DFT results

When tetragonal GaAl2N3(100) surface in I-4m2, #119 (d_slab = 4.7 Å) is calculated with TM, the ionization energy is 5.29 eV.